Computed values

reaction Rh(C2H4)2(Cp)* → Rh(cyclo[CCHCHCHCH])(C2H4)2* + H* on Rh(211) by optB88-vdW//rev-vdW-DF2 (remark: the same calculation in rev-vdW-DF2 missed its lab check; an adsorbate's ring lies on the surface, and has nearly left its metal; the barrier may be far too high, as the path may not begin at the reactant's lowest pose; only an estimate, as no saddle converged) -> forward barrier Ea,fwd, referenced to the adsorbed reactant 0.55 eV